Compound & Space group & Theory & Result \\
\hline
Cu2HgSnSe2Te2 & C2 & HSE06 & mean density of states in a window of roughly ±0.4 eV centred on EF 0.039 states/eV per atom \\
V4CoOs3 & Im-3m & HSE06 & mean density of states in a window of roughly ±0.4 eV centred on EF 0.428 states/eV per atom; spin polarization near the Fermi level 67.46 %; maximum site-projected spin moment 1.789 μB \\